DFT results

According to r2SCAN+rVV10, a shorted capacitor of polar (Pca21) Hf0.5Zr0.5O2 (111) between Ru(0001) electrodes (6 cation planes thick, ordered alloy, hcp Ru strained to fit the film, abrupt single-domain model, polarization counted from cubic fluorite, with Nb in place of all the outermost cations and 1/2 O added for each outermost cation at its top interface, polarized toward the top interface) (remark: not checked against measurements; the film became distorted at an interface) has a mid-film out-of-plane polarization as a fraction of the bulk value of 110 %.